Relaxed structures from a DFT study of Na on Zn's site at the Zn core of the 30° Shockley partial in ZnTe (F-43m)

They can include metastable forms and reference structures, such as a clean host or a free molecule. Learned potentials proposed many of the starting structures, and made any amorphous part.

The defect in the dipole's cell (NaTe288Zn287, charge -3), relaxed in r2SCAN:
576
Lattice="23.1802 -21.2111 1.0321 21.8721 21.2111 -1.1864 0 0 17.2967" pbc="T T T"
Zn 14.375 11.04 -0.477
Zn 29.398 11.066 -0.518
Te 14.393 13.708 -0.492
Te 29.39 13.693 -0.488
Te 16.933 6.594 -0.395
Zn 19.432 7.476 -0.353
Zn 26.951 7.505 -0.399
Te 19.414 10.128 -0.386
Te 26.914 10.149 -0.427
Zn 21.914 11.017 -0.377
Te 21.923 13.665 -0.357
Zn 16.914 14.557 -0.379
Zn 24.422 14.563 -0.384
Zn 24.542 3.966 -0.256
Te 24.463 6.613 -0.347
Te 24.462 17.207 -0.313
Zn 19.484 18.103 -0.276
Zn 22.226 0.436 -0.078
Zn 29.572 0.484 -0.115
Zn 14.737 0.35 -0.002
Zn 19.892 -3.095 0.103
Zn 27.409 -3.102 0.144
Te 17.418 -3.981 0.169
Te 32.568 -3.907 0.265
Te 15.001 -7.514 0.358
Zn 32.555 -6.569 0.357
Zn 12.472 -3.077 0.354
Zn 10.015 -6.629 0.593
Te 10 -4.021 0.642
Te 40.155 -4.012 0.721
Zn 35.089 -2.928 0.686
Zn 5.091 -3.09 0.811
Te 42.848 -0.457 0.896
Te 5.193 -0.441 0.93
Zn 40.365 0.437 0.903
Te 35.063 -0.347 1.024
Zn 2.747 0.46 1.028
Te 40.564 3.094 1.192
Zn 5.519 3.979 1.278
Zn 35.62 4.1 1.385
Te 35.655 6.73 1.454
Zn 8.109 7.481 1.48
Te 10.693 2.98 1.564
Te 33.154 3.23 1.64
Zn 30.666 7.584 1.644
Te 30.648 10.211 1.634
Zn 13.175 3.91 1.717
Te 13.155 6.583 1.667
Zn 15.653 7.477 1.746
Te 15.644 10.14 1.697
Zn 25.667 11.032 1.744
Zn 28.158 14.578 1.693
Te 20.708 6.607 1.819
Te 28.204 6.629 1.758
Zn 23.203 7.49 1.815
Te 23.171 10.138 1.783
Zn 18.15 11.013 1.768
Te 18.169 13.664 1.782
Te 25.663 13.675 1.767
Zn 20.673 14.555 1.807
Te 18.291 3.077 1.877
Te 25.798 3.084 1.916
Zn 20.779 3.957 1.905
Zn 28.28 3.977 1.871
Te 20.727 17.202 1.876
Zn 23.231 18.106 1.861
Te 30.778 -0.466 1.999
Zn 11.173 0.307 1.982
Te 23.478 -0.453 2.103
Zn 18.499 0.434 2.096
Zn 25.95 0.439 2.091
Te 16.05 -0.466 2.167
Te 26.163 -18.1 2.286
Zn 21.172 -17.22 2.32
Te 21.159 -3.977 2.275
Te 28.694 -3.989 2.325
Zn 16.163 -3.103 2.337
Zn 23.645 -3.097 2.261
Zn 31.192 -3.054 2.342
Te 21.254 -14.567 2.397
Te 28.759 -14.57 2.403
Zn 23.752 -13.685 2.377
Te 23.77 -11.033 2.398
Zn 26.274 -10.158 2.414
Zn 18.771 -10.141 2.441
Te 18.742 -7.5 2.415
Te 26.252 -7.509 2.375
Zn 21.229 -6.621 2.364
Zn 28.757 -6.633 2.425
Zn 16.28 -13.653 2.499
Te 31.303 -11.058 2.499
Te 16.282 -11.015 2.526
Te 33.821 -7.489 2.542
Zn 13.751 -6.645 2.536
Te 13.712 -4.026 2.485
Zn 33.102 0.662 2.546
Zn 33.807 -10.159 2.601
Zn 11.28 -10.146 2.694
Te 11.263 -7.522 2.729
Zn 36.343 -6.624 2.717
Te 36.403 -3.98 2.77
Zn 8.807 -3.099 2.848
Te 6.306 -4 2.949
Zn 38.924 -3.089 2.888
Te 8.865 -0.473 3.083
Te 39.109 -0.446 3.056
Zn 36.588 0.387 3.064
Zn 6.445 0.485 3.086
Zn 44.087 0.452 3.066
Te 1.497 -0.45 3.174
Te 6.782 3.114 3.443
Zn 39.292 3.973 3.357
Te 36.822 3.074 3.489
Zn 9.369 3.929 3.637
Zn 34.411 7.589 3.628
Te 9.356 6.598 3.666
Zn 32 4.121 3.831
Te 31.916 6.747 3.791
Zn 11.874 7.457 3.81
Te 11.881 10.134 3.751
Zn 29.402 11.06 3.819
Te 29.391 13.691 3.844
Te 14.511 3.057 3.935
Te 16.934 6.605 3.928
Zn 26.956 7.507 3.923
Te 19.412 10.133 3.935
Te 26.916 10.151 3.9
Zn 14.389 11.012 3.858
Zn 21.912 11.021 3.945
Te 14.414 13.668 3.855
Zn 16.921 14.554 3.945
Zn 24.42 14.565 3.938
Te 29.555 3.08 4.001
Zn 16.999 3.949 4.018
Te 24.466 6.614 3.979
Zn 19.433 7.482 3.972
Te 21.92 13.668 3.964
Te 24.459 17.209 4.006
Te 22.058 3.083 4.084
Zn 24.543 3.966 4.069
Zn 19.496 18.099 4.05
Zn 29.693 0.4 4.23
Te 12.358 -0.494 4.31
Te 19.769 -0.45 4.272
Te 27.196 -0.451 4.271
Zn 14.79 0.43 4.317
Zn 22.235 0.439 4.254
Te 24.919 -3.98 4.437
Zn 19.898 -3.093 4.431
Te 22.417 -18.107 4.469
Zn 24.925 -17.214 4.455
Te 25.004 -14.559 4.534
Te 22.49 -7.505 4.529
Zn 24.987 -6.626 4.527
Te 17.428 -3.986 4.5
Zn 27.418 -3.088 4.459
Te 17.511 -14.579 4.635
Zn 19.999 -13.689 4.565
Zn 27.52 -13.685 4.568
Te 20.017 -11.037 4.594
Te 27.543 -11.025 4.581
Zn 22.512 -10.154 4.559
Te 30.066 -7.483 4.597
Zn 17.485 -6.622 4.581
Te 32.599 -3.858 4.552
Zn 12.454 -3.104 4.637
Zn 30.061 -10.152 4.654
Zn 15.031 -10.146 4.702
Te 15.007 -7.517 4.69
Zn 32.57 -6.526 4.667
Te 12.532 -10.994 4.846
Zn 10.02 -6.647 4.916
Zn 35.184 -3.064 4.943
Zn 33.183 0.737 4.891
Te 10.002 -4.031 4.982
Te 40.165 -4.007 5.05
Zn 5.09 -3.091 5.128
Te 42.838 -0.457 5.213
Te 5.196 -0.442 5.237
Zn 40.358 0.439 5.241
Te 35.528 -0.476 5.324
Zn 2.748 0.461 5.343
Zn 10.049 0.306 5.404
Te 40.547 3.091 5.505
Zn 5.534 3.975 5.617
Zn 35.655 4.054 5.665
Te 35.675 6.691 5.748
Te 10.589 2.971 5.805
Zn 8.117 7.462 5.837
Te 33.208 3.204 5.967
Zn 13.136 3.827 6.049
Te 13.129 6.528 5.991
Zn 30.682 7.555 5.979
Te 15.641 10.106 6.032
Te 30.653 10.19 5.971
Zn 28.145 14.576 6.018
Zn 28.298 3.973 6.132
Te 20.707 6.609 6.142
Te 28.209 6.625 6.081
Zn 15.63 7.44 6.076
Zn 23.201 7.492 6.135
Te 23.166 10.139 6.106
Zn 18.144 11.001 6.093
Zn 25.661 11.029 6.067
Te 18.17 13.656 6.108
Te 25.654 13.67 6.09
Zn 20.673 14.551 6.132
Te 18.295 3.08 6.206
Te 25.811 3.085 6.237
Zn 20.781 3.96 6.229
Te 20.731 17.2 6.204
Zn 23.237 18.107 6.185
Te 23.491 -0.45 6.435
Te 31.109 -0.369 6.363
Zn 18.501 0.435 6.413
Zn 25.967 0.439 6.415
Te 16.053 -0.46 6.483
Te 26.171 -18.101 6.609
Zn 21.166 -17.221 6.635
Te 21.163 -3.977 6.602
Te 28.746 -3.948 6.632
Zn 16.15 -3.101 6.649
Zn 23.649 -3.095 6.582
Zn 31.248 -2.987 6.642
Te 21.248 -14.568 6.717
Te 28.763 -14.575 6.735
Zn 23.749 -13.681 6.697
Te 23.774 -11.027 6.719
Zn 26.278 -10.144 6.733
Te 18.743 -7.505 6.741
Te 26.271 -7.49 6.695
Zn 21.23 -6.622 6.687
Zn 28.78 -6.601 6.734
Zn 16.292 -13.668 6.81
Te 31.305 -11.069 6.833
Te 16.286 -11.029 6.848
Zn 18.773 -10.146 6.762
Te 13.696 -4.011 6.803
Zn 33.804 -10.159 6.922
Te 33.818 -7.488 6.858
Zn 13.747 -6.63 6.853
Zn 11.276 -10.142 7.027
Te 11.261 -7.518 7.063
Zn 36.347 -6.666 7.053
Te 36.413 -4.023 7.112
Zn 8.765 -3.061 7.152
Zn 38.928 -3.117 7.224
Te 6.287 -4.01 7.271
Te 39.19 -0.47 7.438
Zn 6.484 0.396 7.404
Zn 36.761 0.513 7.391
Zn 44.08 0.45 7.39
Te 8.876 -0.507 7.54
Te 1.498 -0.448 7.493
Zn 39.348 3.998 7.694
Te 6.767 3.06 7.779
Te 36.865 3.131 7.819
Zn 34.426 7.542 7.93
Zn 9.354 3.796 7.981
Te 9.364 6.515 8.007
Zn 31.99 4.013 8.138
Te 31.94 6.663 8.122
Zn 11.862 7.439 8.126
Te 11.875 10.117 8.068
Zn 29.396 11.064 8.135
Zn 26.95 7.504 8.239
Te 26.912 10.149 8.222
Zn 14.387 10.99 8.187
Te 14.417 13.645 8.19
Te 29.388 13.692 8.164
Te 14.492 3.018 8.262
Te 29.53 3.101 8.323
Zn 16.969 3.936 8.335
Te 16.928 6.595 8.255
Te 24.46 6.616 8.301
Zn 19.427 7.477 8.293
Te 19.41 10.129 8.26
Zn 21.91 11.019 8.268
Te 21.921 13.666 8.289
Zn 16.924 14.538 8.275
Zn 24.419 14.565 8.262
Te 24.462 17.209 8.333
Te 22.06 3.083 8.406
Zn 24.544 3.97 8.38
Zn 19.501 18.091 8.382
Te 12.337 -0.547 8.506
Zn 29.767 0.459 8.456
Te 19.759 -0.45 8.595
Te 27.275 -0.444 8.574
Zn 14.732 0.35 8.645
Zn 22.227 0.438 8.573
Te 22.407 -18.109 8.787
Zn 24.919 -17.216 8.772
Zn 24.995 -6.621 8.844
Te 17.418 -3.984 8.819
Te 24.935 -3.971 8.754
Zn 19.892 -3.095 8.752
Zn 27.436 -3.09 8.76
Te 24.996 -14.56 8.855
Zn 20.014 -13.681 8.891
Zn 27.51 -13.683 8.888
Te 20.023 -11.032 8.918
Te 27.538 -11.023 8.902
Zn 22.518 -10.149 8.882
Te 22.497 -7.5 8.85
Te 30.06 -7.479 8.916
Zn 17.479 -6.623 8.903
Te 32.588 -3.881 8.881
Te 17.524 -14.566 8.961
Zn 15.027 -10.157 9.02
Zn 30.053 -10.145 8.971
Te 15 -7.524 9.007
Zn 32.571 -6.555 8.994
Zn 12.469 -3.077 9.003
Te 12.535 -11.034 9.161
Zn 10.011 -6.627 9.245
Te 9.997 -4.019 9.293
Zn 35.152 -3.108 9.252
Te 40.167 -4.021 9.385
Zn 5.09 -3.087 9.457
Te 35.454 -0.455 9.465
Te 42.863 -0.465 9.558
Te 5.191 -0.439 9.574
Zn 40.396 0.439 9.626
Zn 2.745 0.461 9.668
Te 40.565 3.091 9.846
Zn 5.516 3.977 9.923
Zn 35.685 4.036 10.04
Te 35.672 6.669 10.078
Zn 8.107 7.474 10.125
Te 10.691 2.979 10.212
Te 33.219 3.137 10.342
Te 13.153 6.581 10.316
Zn 30.678 7.556 10.269
Te 30.652 10.188 10.279
Zn 28.153 14.584 10.338
Zn 13.173 3.909 10.366
Te 28.205 6.63 10.4
Zn 15.653 7.468 10.405
Te 15.646 10.129 10.37
Te 23.166 10.141 10.429
Zn 18.152 11.004 10.42
Zn 25.66 11.035 10.387
Te 18.175 13.655 10.438
Te 25.659 13.677 10.414
Te 18.285 3.077 10.523
Zn 20.772 3.96 10.546
Zn 28.276 3.984 10.471
Te 20.702 6.609 10.465
Zn 23.195 7.494 10.457
Zn 20.678 14.548 10.46
Te 20.735 17.195 10.533
Zn 23.238 18.105 10.511
Zn 11.171 0.306 10.63
Te 25.802 3.084 10.554
Te 23.504 -0.45 10.74
Te 30.977 -0.46 10.72
Zn 18.489 0.434 10.739
Zn 25.983 0.439 10.7
Zn 33.374 0.528 10.688
Te 16.043 -0.469 10.814
Te 26.159 -18.1 10.93
Te 21.167 -3.977 10.92
Zn 23.654 -3.096 10.899
Zn 21.185 -17.219 10.968
Te 21.251 -14.568 11.046
Te 28.755 -14.574 11.05
Zn 23.752 -13.684 11.024
Te 23.77 -11.031 11.045
Te 26.258 -7.502 11.019
Zn 21.231 -6.623 11.008
Te 28.712 -3.977 10.958
Zn 16.16 -3.105 10.984
Zn 31.226 -3.11 10.996
Zn 16.294 -13.677 11.142
Te 31.299 -11.066 11.145
Zn 18.77 -10.15 11.086
Zn 26.275 -10.155 11.059
Te 18.743 -7.507 11.061
Zn 28.767 -6.633 11.061
Te 13.709 -4.031 11.132
Te 16.281 -11.037 11.17
Zn 33.806 -10.178 11.242
Te 33.814 -7.508 11.184
Zn 13.748 -6.651 11.182
Zn 11.278 -10.155 11.335
Te 11.261 -7.531 11.376
Zn 36.34 -6.672 11.373
Te 36.391 -4.018 11.423
Zn 8.805 -3.097 11.497
Te 6.304 -3.996 11.596
Zn 38.924 -3.13 11.555
Zn 36.728 0.493 11.643
Te 8.864 -0.471 11.731
Zn 6.443 0.486 11.731
Zn 44.11 0.455 11.724
Te 1.513 -0.451 11.821
Te 39.144 -0.478 11.781
Zn 39.364 3.989 12.039
Te 6.781 3.115 12.09
Te 36.875 3.101 12.183
Zn 9.368 3.928 12.285
Te 9.355 6.598 12.314
Zn 34.427 7.56 12.254
Te 31.927 6.707 12.427
Te 11.879 10.134 12.4
Zn 29.396 11.065 12.449
Zn 31.952 4.085 12.461
Zn 11.875 7.456 12.459
Te 26.911 10.154 12.542
Zn 14.381 11.026 12.522
Te 14.402 13.69 12.531
Te 29.388 13.694 12.484
Te 14.509 3.057 12.584
Te 29.519 3.101 12.65
Te 16.935 6.601 12.584
Te 24.458 6.617 12.62
Zn 19.434 7.48 12.623
Zn 26.945 7.512 12.56
Te 19.415 10.13 12.588
Zn 21.913 11.019 12.596
Te 21.923 13.665 12.617
Zn 16.922 14.542 12.599
Zn 24.422 14.565 12.588
Te 22.05 3.082 12.722
Zn 16.998 3.946 12.669
Zn 24.53 3.971 12.699
Te 24.463 17.208 12.657
Zn 19.497 18.096 12.704
Zn 29.679 0.458 12.836
Te 19.762 -0.454 12.908
Te 27.218 -0.455 12.895
Zn 22.225 0.438 12.876
Te 12.356 -0.495 12.958
Zn 14.787 0.429 12.966
Te 22.416 -18.106 13.121
Zn 24.925 -17.217 13.104
Te 17.427 -3.99 13.144
Te 24.925 -3.977 13.081
Zn 19.898 -3.097 13.073
Zn 27.427 -3.102 13.099
Te 24.998 -14.564 13.182
Zn 20.01 -13.683 13.22
Zn 27.514 -13.698 13.216
Te 20.019 -11.033 13.243
Te 27.528 -11.041 13.229
Zn 22.515 -10.152 13.207
Te 22.492 -7.503 13.175
Te 30.024 -7.525 13.247
Zn 17.483 -6.628 13.225
Zn 24.99 -6.626 13.172
Te 32.489 -3.991 13.223
Te 34.717 -0.485 13.17
Te 17.519 -14.571 13.293
Zn 15.029 -10.156 13.344
Zn 30.044 -10.188 13.303
Te 15.005 -7.526 13.333
Zn 32.531 -6.648 13.33
Zn 12.453 -3.105 13.284
Te 12.533 -11.021 13.48
Zn 35.003 -3.148 13.503
Zn 10.018 -6.647 13.56
Te 10 -4.032 13.629
Te 40.167 -4.024 13.708
Zn 5.091 -3.089 13.778
Te 42.872 -0.462 13.862
Te 5.203 -0.441 13.887
Zn 40.41 0.438 13.989
Zn 2.757 0.462 13.995
Zn 10.048 0.307 14.053
Te 40.563 3.102 14.194
Zn 5.536 3.974 14.266
Zn 35.756 4.085 14.442
Te 35.671 6.712 14.4
Te 10.589 2.973 14.454
Zn 8.12 7.461 14.487
Zn 33.028 0.795 14.613
Te 13.129 6.531 14.642
Zn 30.666 7.574 14.599
Te 30.649 10.203 14.598
Te 33.2 3.33 14.666
Zn 13.137 3.829 14.699
Te 28.196 6.639 14.719
Zn 15.629 7.446 14.729
Te 15.64 10.115 14.686
Zn 18.147 11.001 14.745
Zn 25.662 11.028 14.715
Te 25.656 13.669 14.739
Zn 28.146 14.576 14.664
Zn 28.251 3.996 14.801
Te 20.709 6.606 14.792
Zn 23.202 7.49 14.785
Te 23.168 10.136 14.756
Te 18.171 13.654 14.762
Zn 20.674 14.551 14.784
Zn 23.238 18.106 14.836
Te 18.297 3.076 14.854
Te 25.781 3.087 14.871
Zn 20.782 3.957 14.877
Te 20.733 17.199 14.856
Zn 25.925 0.443 15.023
Te 16.054 -0.461 15.129
Te 23.463 -0.456 15.057
Te 30.871 -0.468 15.075
Zn 18.503 0.431 15.057
Te 21.159 -3.979 15.247
Zn 23.645 -3.1 15.227
Te 26.173 -18.1 15.257
Zn 21.174 -17.215 15.297
Zn 23.752 -13.682 15.348
Te 26.255 -7.501 15.347
Zn 21.229 -6.623 15.334
Te 28.703 -3.972 15.299
Zn 16.151 -3.103 15.294
Te 21.254 -14.563 15.372
Te 28.764 -14.576 15.383
Te 23.77 -11.029 15.369
Zn 26.274 -10.154 15.384
Zn 18.773 -10.143 15.412
Te 18.741 -7.502 15.387
Zn 28.763 -6.63 15.396
Te 13.697 -4.012 15.448
Zn 31.229 -3.132 15.368
Zn 16.298 -13.656 15.474
Te 31.307 -11.071 15.483
Te 16.283 -11.02 15.495
Te 33.82 -7.488 15.519
Zn 13.748 -6.631 15.497
Zn 33.811 -10.161 15.577
Zn 11.279 -10.146 15.662
Te 11.263 -7.522 15.703
Zn 36.313 -6.521 15.683
Te 36.332 -3.838 15.734
Na 36.3 0.38 15.679
Zn 8.767 -3.061 15.8
Te 6.288 -4.009 15.92
Zn 38.944 -3.047 15.858
Zn 44.097 0.448 16.048
Te 1.512 -0.45 16.145
Te 39.119 -0.445 16.053
Zn 6.487 0.397 16.057
Te 8.88 -0.507 16.19
Te 6.769 3.062 16.429
Zn 39.321 4.05 16.372
Te 36.886 3.181 16.568
Zn 9.356 3.799 16.631
Zn 34.423 7.566 16.598
Te 9.367 6.519 16.657
Te 11.877 10.128 16.723
Te 31.911 6.747 16.754
Zn 11.864 7.447 16.777
Te 14.495 3.018 16.911
Zn 31.906 4.128 16.871
Te 29.48 3.119 16.965
Zn 16.974 3.934 16.984
Te 22.058 3.08 17.055
Te 12.342 -0.547 17.155
Te 19.758 -0.451 17.241
Te 27.135 -0.462 17.205
Te 22.417 -18.11 17.442
Zn 24.923 -17.217 17.424
Te 24.911 -3.982 17.408
Te 24.999 -14.562 17.505
Zn 20.023 -13.66 17.545
Zn 27.511 -13.687 17.537
Zn 22.521 -10.145 17.533
Te 22.49 -7.5 17.501
Zn 24.986 -6.628 17.501
Te 17.537 -14.521 17.621
Te 20.027 -11.016 17.569
Te 27.535 -11.028 17.552
Zn 30.05 -10.153 17.621
Te 30.047 -7.491 17.573
Zn 17.48 -6.619 17.552
Zn 15.028 -10.145 17.671
Te 12.532 -11.011 17.806
